Mg$_{2}$CdN$_{2}$ (magnesium cadmium nitride) (I4/mmm) by vdW-DF3-opt1 (remark: doubtful: it includes the strain energy of another functional's geometry) → formation energy from the elements -0.5 eV atom⁻¹
Fe4Co3 (R-3m) by PBEsol → frequency of the lowest Γ-point optical mode (negative values denote imaginary frequencies) 179.7 cm-1
face-centered cubic palladium, As substitutional (AsPd), 1 in 27 by PBEsol → density of electronic states g(E) within roughly 0.4 eV on either side of the Fermi level 1.516 states/eV per atom
SrSnS$_{2}$ (strontium tin sulfide) (Pmn2$_{1}$), (010) surface plane, 11.8 Å film by GW (G₀W₀@r2SCAN) → calculated lowest direct band-gap energy E$_{dir}$ 1.295 eV
BaIrIn4 (Pmma), Al substituting for In (next to 2 Ir), 1 in 16 by r2SCAN → lattice parameter a 8.578 Å, b-axis length 4.444 Å, unit-cell edge length c 7.980 Å, ⟨d$_{NN}$⟩ (dopant site, 2-fold coordination) 2.398 Å, lattice volume change on a per-atom basis -1.234 %
BaGaSnSb3 (P21/m), neutral Sb vacancy (next to 2 Ba, 3 Ga and 1 Sn), 24-atom cell by LDA → density of electronic states g(E) within roughly 0.4 eV on either side of the Fermi level 0.365 states/eV per atom
(100)-oriented Cd$_{4}$MnS$_{4}$Se surface (I-4), 13.8 Å film by HISS → magnetic moment per atom 0.5 μB/atom
Hf$_{3}$IrAu$_{2}$Al$_{3}$ intermetallic (P-62m), (10-10) surface plane, 11.6 Å film by SG4 (remark: doubtful: it includes the strain energy of another functional's geometry) → specific surface energy 2.1 J m-2
(10-10)-oriented NiAs-type niobium monosulfide surface (P6$_{3}$/mmc), 16.9 Å film by HSE06 → density of electronic states g(E) within roughly 0.2 eV on either side of the Fermi level 0.464 states/eV per atom
Ru$_{2}$RhAl$_{3}$ intermetallic (P4/mmm) by LDA → density of electronic states g(E) within roughly 0.4 eV on either side of the Fermi level 0.575 states/eV per atom
La$_{2}$Ti$_{2}$SiO$_{9}$ (C2/m) by SevenNet-0+D3(BJ) (machine-learned potential) → formation energy from the elements -3.3 eV atom⁻¹
MnAg$_{3}$Se$_{4}$ (manganese silver selenide) (I-42m), (100) surface plane, 8.8 Å film by AM05 → work function 5.3 eV
CoWP$_{2}$ (cobalt tungsten phosphide) (P6$_{3}$/mmc), (11-20) surface plane, 4.9 Å film by PBEsol (remark: doubtful) → density of electronic states g(E) within roughly 0.2 eV on either side of the Fermi level 0.592 states/eV per atom
Y$_{3}$CoTe (yttrium cobalt telluride) (P2$_{1}$/m), (010) surface plane, 7.8 Å film by r2SCAN → calculated E$_{gap}$ 0.0 eV
Mg$_{7}$ReP$_{4}$N$_{12}$ (P1), close pair by TM (remark: doubtful) → calculated maximum bandgap in the neighbourhood of the Fermi energy 0.964 eV
(001)-oriented ordered Cs$_{0.5}$Li$_{0.5}$Cl surface (P4/nmm), 9.4 Å film by HISS → CBM depth below vacuum 0.7 eV
Ge$_{2}$Si$_{13}$C (Cm), neutral vacant Si site (VSi) (site 2 of 13), 32-atom cell, from the pure elements by HSE06 (remark: doubtful: it includes the strain energy of another functional's geometry) → formation energy 2.7 eV
TiMoC$_{2}$ (titanium molybdenum carbide) (R3m), Si-on-C substitution (SiC) (site 2 of 2), 7.14% Si by r2SCAN → density of electronic states g(E) within roughly 0.4 eV on either side of the Fermi level 0.126 states/eV per atom
Y$_{4}$RhNi intermetallic (C2/c) by HSE06 → calculated E$_{gap}$ 0.0 eV
PtAuAg$_{2}$ intermetallic (C2/m), (010) surface plane, 7.1 Å film by r2SCAN → specific surface energy 1.3 J m-2
Sc$_{2}$PdAg intermetallic (P4/mmm), neutral vacant Ag site (VAg), 32-atom cell, from the pure elements by HSE06 (remark: doubtful: it includes the strain energy of another functional's geometry) → formation energy 1.4 eV
(001)-oriented RuPS surface (P2$_{1}$/c), 5.4 Å film by MVS → work function 5.2 eV
TiCoPtCu (Pmmm), Mn substituting for Cu, 1 in 8 by r2SCAN → density of electronic states g(E) within roughly 0.4 eV on either side of the Fermi level 0.489 states/eV per atom, spin polarization near E$_{F}$ -26.29 %, net spin magnetisation per cell 3.857 Bohr magnetons, maximum atom-resolved spin moment 3.455 Bohr magnetons
V6RhGa (Pm-3) by WC → density of electronic states g(E) within roughly 0.4 eV on either side of the Fermi level 1.132 states/eV per atom
Li3BrI2 (Imm2), (010) surface, 13.1 Å film by r2SCAN → CBM depth below vacuum 2.0 eV
ordered Al$_{2}$SiSe$_{0.5}$S$_{0.5}$ (I-4) by PBEsol → hole eff. mass (directional harmonic avg.) 0.581 mₑ, Voigt–Reuss–Hill shear modulus 32.11 GPa, E$_{Hill}$ 82.91 GPa, maximum zone-centre phonon frequency ω$_{max}$ of the modelled cell 467.4 cm-1, enthalpy of mixing ΔH$_{mix}$ from the I-42d end members Al$_{2}$SiS and Al$_{2}$SiSe 2.973 meV atom⁻¹, ν$_{VRH}$ 0.291
BaTi$_{4}$S$_{8}$ (barium titanium sulfide) (R-3m) by HSE06 → stiffness matrix element C33 63.87 GPa, stiffness matrix element C44 15.54 GPa, ν$_{VRH}$ 0.245
(11-20)-oriented ordered Li$_{3}$As$_{0.5}$Sb$_{0.5}$ surface (P-6m2), 4.5 Å film by PBEsol → calculated lowest direct band-gap energy E$_{dir}$ 0.933 eV
double perovskite Sr$_{2}$CoNbO$_{6}$ (Fm-3m), As-on-O substitution (AsO), 1 in 24 by PBEsol (remark: doubtful: the moment doesn't fit the electron count, so bands are partly filled on this k-mesh) → calculated highest occupied to lowest unoccupied eigenvalue gap 0.000 eV
MnFeAs (manganese iron arsenide) (P-62m), (10-10) surface plane, 16.1 Å film by HSE06 → magnetic moment per atom 2.1 μB/atom
MgScGa$_{6}$ intermetallic (P4/mmm), Ge-on-Ga substitution (GeGa) (site 1 of 2), 1 in 24 by PBEsol → density of electronic states g(E) within roughly 0.4 eV on either side of the Fermi level 0.401 states/eV per atom
Fe$_{2}$Pt$_{3}$Ni$_{3}$ intermetallic (Pmmm), neutral Pt antisite on the Fe site (PtFe), 32-atom cell, from the pure elements by SOGGA (remark: doubtful: it includes the strain energy of another functional's geometry) → formation energy 0.3 eV